Simulation summary

wurtzite AlN in P63mc, Ca on Al's site next to Li on Al's site, charge -2, spin 1/2, about Cs symmetry, nucleus: Al with 4 N at 1.88 to 1.91 Å, 3.21 Å from the atom with the most spin; r2SCAN on HSE06 geometries (remark: the isotropic part lacks core polarization); isotropic ²⁷Al hyperfine coupling a: 1.07 MHz; axial ²⁷Al hyperfine coupling b (A∥ = a + 2b): 0.63 MHz
HfZrO4 in Pc, antimony-for-hafnium substitution (Sb_Hf), net spin 1 μB at charge -4 and 0 μB at charge -5; r2SCAN + one-dimensional multiphonon theory with HSE06 coupling (remark: one charge is never the lowest (negative U); the same atoms are lower as another defect; an unsure charge correction; the repulsion is overstated; such values missed their lab check badly, and real capture can be far faster); direct multiphonon capture cross-section at 300 K (electron capture at charge -4): 4e-23 cm²
bare Ni(111), ordered monolayer of the alkyne C12H5F17 (R-C≡CH → RCC* + ½ H2, R = 1H,1H,2H,2H-perfluorodecyl), 2.4 molecules per nm², 1 per cell; BEEF-vdW on rev-vdW-DF2 geometries (remark: this kind of calculation missed its lab check; such changes were mostly too negative); change in work function on coating: -0.67 eV
C interstitial near the amorphous HfO2/amorphous In3GaZn2O8 interface, 0.9 Å into the amorphous In3GaZn2O8 from interface 2, bonded to 3 O at charge +4, bonded to 1 In + 2 O at charge +2; TASK (remark: one site in one model; shallow levels aren't counted; includes a wider rearrangement of the stack; its depth differs with its charge); stable charge across the gap of amorphous In3GaZn2O8: 4 e